Crystal & Space group & Functional & Result \\
\hline
Cd2OSe & I-42d & DFT (r2SCAN) & phonon band center 185 1/cm; ΘD from the first moment of the phonon DOS 356 K; width of the largest phonon bandgap 171 1/cm; zero-point energy 34.5 meV atom⁻¹; specific heat cv at 298 K 0.285 J g⁻¹ K⁻¹ \\
SrPd2Ge2 & I4/mmm & DFT (r2SCAN) & average phonon frequency of the Sr atoms 112 1/cm; average phonon frequency of the Pd atoms 104 1/cm; average phonon frequency of the Ge atoms 153 1/cm \\
defect chalcopyrite HgGa2Te4 & I-4 & r2SCAN+rVV10 & average phonon frequency of the Hg atoms 62 1/cm; average phonon frequency of the Ga atoms 161 1/cm; average phonon frequency of the Te atoms 107 1/cm \\
InTaS2 & P-6m2 & DFT (r2SCAN) & average phonon frequency of the In atoms 63 1/cm; average phonon frequency of the Ta atoms 147 1/cm; average phonon frequency of the S atoms 309 1/cm \\
LiU3O8 & Amm2 & r2SCAN+U & average phonon frequency of the Li atoms 375 1/cm; average phonon frequency of the U atoms 148 1/cm; average phonon frequency of the O atoms 352 1/cm \\
Mg2Al2S5 & P-3m1 & r2SCAN+rVV10 & average phonon frequency of the Mg atoms 242 1/cm; average phonon frequency of the Al atoms 325 1/cm; average phonon frequency of the S atoms 250 1/cm \\
BaMg2O3 & Immm & DFT (r2SCAN) & average phonon frequency of the Ba atoms 104 1/cm; average phonon frequency of the Mg atoms 349 1/cm; average phonon frequency of the O atoms 381 1/cm \\
Ag2MnSnSe4 & Pmn21 & r2SCAN+rVV10 & average phonon frequency of the Ag atoms 74 1/cm; average phonon frequency of the Mn atoms 157 1/cm; average phonon frequency of the Sn atoms 139 1/cm; average phonon frequency of the Se atoms 143 1/cm \\
Cd4ZnO5 & I4 & DFT (r2SCAN) & average phonon frequency of the Cd atoms 133 1/cm; average phonon frequency of the Zn atoms 149 1/cm; average phonon frequency of the O atoms 329 1/cm \\
Sr2CdAs2 & Cmc21 & r2SCAN+rVV10 & average phonon frequency of the Sr atoms 113 1/cm; average phonon frequency of the Cd atoms 101 1/cm; average phonon frequency of the As atoms 139 1/cm \\
MgW2O6 & Pmn21 & r2SCAN+U & average phonon frequency of the Mg atoms 278 1/cm; average phonon frequency of the W atoms 187 1/cm; average phonon frequency of the O atoms 445 1/cm \\
AgCuPtO4 & C2/m & DFT (r2SCAN) & average phonon frequency of the Ag atoms 111 1/cm; average phonon frequency of the Cu atoms 243 1/cm; average phonon frequency of the Pt atoms 193 1/cm; average phonon frequency of the O atoms 459 1/cm \\
Cu3AsSe2S2 & C2 & DFT (r2SCAN) & phonon band center 168 1/cm; ΘD from the first moment of the phonon DOS 323 K; width of the largest phonon bandgap 30 1/cm; zero-point energy 31.3 meV atom⁻¹; specific heat cv at 298 K 0.383 J g⁻¹ K⁻¹ \\
Mn2(AsO4)(OH) & Pnnm & r2SCAN+U & average phonon frequency of the Mn atoms 189 1/cm; average phonon frequency of the H atoms 1661 1/cm; average phonon frequency of the As atoms 328 1/cm; average phonon frequency of the O atoms 434 1/cm \\
Tl2AcPu3O12 & R-3m & DFT (r2SCAN) & average phonon frequency of the Tl atoms 41 1/cm; average phonon frequency of the Ac atoms 83 1/cm; average phonon frequency of the Pu atoms 161 1/cm; average phonon frequency of the O atoms 358 1/cm \\
AgMnIn4S8 & R3m & DFT (r2SCAN) & average phonon frequency of the Ag atoms 85 1/cm; average phonon frequency of the Mn atoms 169 1/cm; average phonon frequency of the In atoms 115 1/cm; average phonon frequency of the S atoms 233 1/cm \\
Cs2NiFe(CN)6 & Fm-3m & DFT (r2SCAN) & average phonon frequency of the Cs atoms 44 1/cm; average phonon frequency of the Ni atoms 207 1/cm; average phonon frequency of the Fe atoms 360 1/cm; average phonon frequency of the C atoms 739 1/cm; average phonon frequency of the N atoms 563 1/cm \\
CdO & P3m1 & DFT (r2SCAN) & average phonon frequency of the Cd atoms 119 1/cm; average phonon frequency of the O atoms 390 1/cm \\
RbZn2(HPO4)(PO4) & P-1 & DFT (r2SCAN) & average phonon frequency of the Rb atoms 79 1/cm; average phonon frequency of the Zn atoms 187 1/cm; average phonon frequency of the H atoms 1613 1/cm; average phonon frequency of the P atoms 641 1/cm; average phonon frequency of the O atoms 502 1/cm \\
Bi3(TeO6)(BO3) & P63 & DFT (r2SCAN) & average phonon frequency of the Bi atoms 101 1/cm; average phonon frequency of the B atoms 892 1/cm; average phonon frequency of the Te atoms 250 1/cm; average phonon frequency of the O atoms 429 1/cm \\
Sc3In3ZrSe8 & R-3m & r2SCAN+rVV10 & phonon band center 131 1/cm; ΘD from the first moment of the phonon DOS 251 K; width of the largest phonon bandgap 0 1/cm; zero-point energy 24.4 meV atom⁻¹; specific heat cv at 298 K 0.299 J g⁻¹ K⁻¹ \\
Nd2Be2SiO7 & P-421m & DFT (r2SCAN) & average phonon frequency of the Nd atoms 149 1/cm; average phonon frequency of the Be atoms 659 1/cm; average phonon frequency of the Si atoms 586 1/cm; average phonon frequency of the O atoms 483 1/cm \\
CaNbO3 & Pnma & DFT (r2SCAN) & average phonon frequency of the Ca atoms 181 1/cm; average phonon frequency of the Nb atoms 245 1/cm; average phonon frequency of the O atoms 396 1/cm \\
CeVO3 & P21/c & r2SCAN+U & average phonon frequency of the Ce atoms 129 1/cm; average phonon frequency of the V atoms 307 1/cm; average phonon frequency of the O atoms 400 1/cm \\